Calculated properties

When a surface Zn atom (bonded to 3 O, and to S of the adsorbate; 1.4 Å below the adsorbate-free surface's top heavy atom) beside reacted EtSH (split into C2H5S (on Zn) and H2O (with OH from the slab, with no bond to the surface)) on ZnO(10-10) (wurtzite), hydroxylated, with 3.0 terminal OH/nm², 3.0 bridging OH/nm² and 3.0 H₂O/nm² (coverage 0.75 per nm²) is calculated with HSE06 ΔSCF on r2SCAN+rVV10 geometries (remark: its lab check passed, but had no case like this; its calibration, in a metal, may not carry over; other products may be lower), the Zn 2p3/2 core ionization energy (relative to the vacuum level of the surface with no adsorbate, calibrated using one experimental peak) is 1025.87 eV.